Calculated properties

DFT (PBEsol) run on SnGe₂ (Pmm2), neutral germanium vacancy (V(Ge)) (site 4 of 8), tin-rich, 24 atoms/cell finished: ΔE_f = 1.97 eV